Simulation summary

Crystal  Symmetry  Case  Theory  Remark  Result  expt.
BeSiCTe  R3m  sheet, 3 layers  PBE+D3(BJ)  doubtful  E_vac − E_F 4.9 eV  -
2H-tungsten(IV) telluride  -  -  rev-vdW-DF2  -  E_f 0.0 eV per atom  WTe2 (Pmn21): formation enthalpy = -38 kJ/mol (single crystal, 298.15 K, fluorine combustion calorimetry)
MgZnSn2O6  R3, #146  neutral Mg-on-Zn antisite defect, 40-atom cell, from the pure elements  PET-OMat-S (machine-learned potential)  -  defect formation enthalpy ΔH_f -2.8 eV  -
rock salt sodium fluoride  -  Ag incorporated on the Na sublattice, 1 in 16  PBEsol+D3(BJ)  -  ΔE_sub 4.2 eV  -
ScZnAlO4  Cm  -  PBEsol  -  volume per atom 11 A^3/atom  -
Co4NiPt2Cu5  Pmm2, #25  -  PBE  -  net spin moment 0.6 μB/atom  -
1T-platinum disulphide  -  -  GFN1-xTB (tight binding)  doubtful: it relaxed to a cell whose proportions differ from the given one's by over 8%  calculated highest occupied to lowest unoccupied eigenvalue gap 0.000 eV  -
ordered In0.25Ga0.75As  R3m, #160  Fe incorporated on the Ga sublattice (site 2 of 3), 1 in 12  PBE  doubtful: the moment doesn't fit the electron count, so bands are partly filled on this k-mesh  total spin moment per cell 3.63 Bohr magnetons; maximum local spin moment 2.961 Bohr magnetons  -
Hf2GeSi3  C2  (100) surface, 8.8 Å film  PBEsol  -  average distance from each atom to its closest neighbor 2.608 angstrom; film thickness (nucleus to nucleus) 6.688 angstrom; shortest nearest-neighbor distance 2.554 angstrom  -
ordered In0.75Ga0.25P  Cm, #8  -  r2SCAN  -  cell length a 15.18 angstrom; cell parameter along the b axis 4.083 angstrom; unit cell dimension c 7.081 angstrom  -
gamma-copper monoiodide(110) slab  F-43m, #216  8.4 Å film  PET-MAD-S 1.6+D3(BJ) (machine-learned potential)  -  γ_surf 0.3 J/m^2  -
ilmenite-type lithium metaarsenate  -  neutral vacancy on the As sublattice, 40-atom cell  PBEsol  -  total spin moment per cell 5 Bohr magnetons; maximum local spin moment 0.397 Bohr magnetons  -
Ta3TiC4  Pmmm  neutral Ti-on-Ta antisite (site 1 of 2), 32-atom cell  PBE  doubtful  N(E) within ~0.4 eV of E_F 0.317 states/eV per atom  -
LaBC  I4mm  -  r²SCAN+D4  -  N(E) within ~0.4 eV of E_F 0.385 states/eV per atom  -
ThCr4Al8  I4/mmm  -  vdW-DF-cx  -  N(E) within ~0.4 eV of E_F 0.787 states/eV per atom; spin polarisation in the vicinity of the Fermi level -4.40 %; maximum local spin moment 0.372 Bohr magnetons  -
WSiC2  P3m1  (11-20) surface, 9.3 Å film  PBEsol  -  E_vac − E_F 4.6 eV  -
B27 titanium monosilicide(100) slab  -  16.3 Å film  r2SCAN  -  γ_surf 2.5 J/m^2  -
PbSi3C2Ge2  Pm, #6  -  PBE  -  N(E) within ~0.4 eV of E_F 0.223 states/eV per atom  -
cesium manganese triiodide  P63/mmc, #194  K incorporated on the Cs sublattice, 1 in 6  PBE  -  cell length a 8.337 angstrom; unit cell dimension c 6.954 angstrom; mean distance between the dopant and its 12 nearest neighbours 4.195 angstrom; per-atom volume change ΔV/V_0 -1.067 %  -
ZnPb3O4  P4mm, #99  In incorporated on the Pb sublattice (site 3 of 3), 8.33% In  PBEsol+D3  -  total spin moment per cell 0.999 Bohr magnetons; maximum local spin moment 0.171 Bohr magnetons  -
Co2AsI  P-6m2, #187  -  MACE-MPA-0 (machine-learned potential)  -  volume per atom 18 A^3/atom  -
Ag3NbS4  P-43m, #215  -  PBEsol  -  volume per atom 26 A^3/atom  -
SnHfGe2  R3m, #160  -  PBE  doubtful: the average over energy may be far from the value at the Fermi level itself, and can even change the other way  N(E) within ~0.4 eV of E_F 0.285 states/eV per atom  -
In3P2As(100) slab  Imm2, #44  8.4 Å film  PBE0  -  IP 5.9 eV  -